Simulation summary

[DD-RSH-CAM] Al₅Bi₃O₁₂ in Ia-3d, cubic, Hᵢ: transition level above valence band (+1/-1) = 3.62 eV, transition level below conduction band (+1/-1) = 1.57 eV
[r2SCAN] gamma-Na₂B₄O₇ in P-1, triclinic, neutral V_B, Wyckoff 2i, x = 0.27, y = 0.11, z = 0.72, boron-rich growth: formation energy = 8.85 eV
[HSE06] α-Al2O3 in R-3c, Al vacancy (remark: v_Al can rearrange into a lower defect; shallow levels aren't counted): lowest stable charge = -3 e
[r²SCAN with HSE06 band edges] BaZnCO₃F₂ in P6₃/m, hexagonal, V_Zn, at the chemical potential limit most favorable to the defect: formation energy with Fermi level at valence band top (charge +2) = 2.80 eV, formation energy with Fermi level at valence band top (charge -1) = 4.65 eV, formation energy with Fermi level at valence band top (charge -2) = 7.08 eV
[r2SCAN] bixbyite Sc₂O₃, Sc-vacancy-assisted migration of Sc-site Ga, 3- charge state: migration barrier (in all three dimensions) = 2.19 eV, top of the highest hop in which the guest moves = 1.68 eV
[HSE06] RhSbO₄ in I4₁md, tetragonal, (101)-oriented surface, O termination above RhO₂, from the bulk band edges: electron affinity = 5.65 eV
[HSE06] InBi₃S₆ in Cmc2₁, orthorhombic, (010)-oriented surface, 2 S termination above S and 3 Bi, from the bulk band edges: ionization energy = 6.63 eV
[r2SCAN] MnCa₃N₃ in Cmcm, orthorhombic, (001)-oriented surface, MnCa3N3 termination above MnCa3N3: surface energy = 0.96 J/m²
[HSE06] HgPbP14 in Pnma, Se on P's site, site 8d at 0.14 0.05 0.14 (remark: further charges may be stable): transition level above valence band (+1/-1) = 1.57 eV, transition level below conduction band (+1/-1) = 0.47 eV
[HSE06] monoclinic ZrO₂ in P2₁/c, monoclinic, Ge_Zr–Sr_Zr: transition level above valence band (-2/-4) = 4.23 eV, transition level below conduction band (-2/-4) = 0.97 eV
[r²SCAN+rVV10 with HSE06 band edges] Mg₂K₂AsP in P4mm, tetragonal, Pr_K, at (0.5, 0.5, 0.28) on the 1b Wyckoff position: emission width at 300 K (hole capture at charge +1) = 0.31 eV
[r²SCAN+rVV10 with HSE06 band edges] Mg4Te3S in Pmn21, Tb on Mg's site, site 4b at 0.23 0.68 0.0, in the growth that favours it most (remark: further charges may be stable): formation energy with Fermi level at valence band top (charge +1) = -1.12 eV, formation energy with Fermi level at valence band top (charge 0) = 1.50 eV, formation energy with Fermi level at valence band top (charge -1) = 5.17 eV, formation energy with Fermi level at valence band top (charge -2) = 8.75 eV
[r2SCAN] RhNb in P4/mmm, tetragonal, (100)-oriented surface, half a layer of Rh termination above Nb: tensile surface stress averaged over directions = 1.7 N/m
[r2SCAN] ZnPtRhCa₂ in Imm2, orthorhombic, (110)-oriented surface, half a layer of Zn termination above Ca: surface energy = 1.12 J/m²
[r2SCAN] layered perovskite MoSr₂O₄ in I4/mmm, tetragonal, (101)-oriented surface, O termination above Sr: work function = 2.63 eV
[r²SCAN+rVV10] luzonite-type In₀.₂₅Ga₀.₇₅As, neutral V_As, As-rich limit: formation energy = 3.11 eV
[HSE06] cubic perovskite CsGeBr₃, (221)-oriented surface, GeBr₂ termination above CsBr, from the bulk band edges: ionization energy = 4.79 eV
[r²SCAN+U+rVV10] C₈H₁₆CoO₁₂ in P-1, triclinic, (001)-oriented surface, H termination above H and O: moment within spheres of topmost atoms (Co) = 2.62 μB
[r²SCAN with HSE06 band edges] Sn₂Zn₂AsP₃ in C2, monoclinic, V_Zn, at the chemical potential limit most favorable to the defect: formation energy with Fermi level at valence band top (charge +2) = 1.20 eV, formation energy with Fermi level at valence band top (charge +1) = 1.59 eV, formation energy with Fermi level at valence band top (charge -2) = 3.16 eV
[r2SCAN] MnMg₃H₇ in P6₃/mmc, hexagonal, (10-10)-oriented surface, Mg₂H₃ termination above 4 H: surface energy = 0.56 J/m²
[r2SCAN] V₃Ge₀.₇₅As₀.₂₅ in Pm-3n, cubic, substitutionally disordered alloy: formation energy = -0.42 eV per atom
[HSE06] Cu₀.₃₇₅Ag₀.₆₂₅AlS₂ in I-42d, tetragonal, substitutionally disordered alloy: theoretical band gap = 2.98 eV
[r²SCAN+rVV10] CaAg2F6 in P-1, (011) surface, ending in F over 2 F: theoretical gap at face = 0.80 eV
[r²SCAN+rVV10 with HSE06 band edges] In₂AgAsS₂ in I-4m2, tetragonal, Hᵢ: transition level above valence band (+1/0) = 0.79 eV, transition level below conduction band (+1/0) = 0.01 eV
[HSE06] β-Ga₂O₃ in C2/m, monoclinic, S_O–V_Ga (remark: S_O–v_Ga(+5) may not be converged; S_O–v_Ga can rearrange into a lower defect; S_O(+4) may not be converged; the host may rearrange around S_O(+4); v_Ga(+1) can rearrange into a lower defect; the host may rearrange around v_Ga(+1); v_Ga can rearrange into a lower defect): binding energy (positive if they attract) (S_O(+4) + v_Ga(+1) → S_O–v_Ga(+5)) = 7.35 eV
[r²SCAN with HSE06 band edges] CaOHCl in P6₃mc, hexagonal, Hᵢ, at the chemical potential limit most favorable to the defect: formation energy with Fermi level at valence band top (charge +1) = -1.50 eV, formation energy with Fermi level at valence band top (charge 0) = 3.03 eV, formation energy with Fermi level at valence band top (charge -1) = 6.59 eV
[r²SCAN+rVV10] Sr5Sb3F in I4/mcm, (001) surface, ending in half a plane of SbF over 2 Sr: surface energy = 0.80 J/m²
[HSE06] ordered Hf₀.₅Zr₀.₅O₂ in Pc, monoclinic, V_Zr–Hᵢ, ordered alloy phase (remark: the host may rearrange around v_Zr–H_i(+1)): net spin moment (charge +1) = 0 μB
[r²SCAN+rVV10] CsOH·3H₂O in P2₁/c, monoclinic, (10-1)-oriented surface, H termination above CsH, from the bulk band edges: ionization energy = 6.00 eV
[r²SCAN with HSE06 band edges] rock salt BaO in Fm-3m, cubic, F_O: transition level above valence band (+1/0) = 3.32 eV, transition level below conduction band (+1/0) = 0.00 eV
[r²SCAN+rVV10] VHfS₄ in C2/m, monoclinic: volume = 20.1 Å³ per atom
[HSE06 on a learned potential's paths] ordered Hg₀.₁₂₅Cd₀.₈₇₅Te in F-43m, cubic, interstitial Cd diffusion, ion charge: 2, path: the easiest: migration barrier = 0.74 eV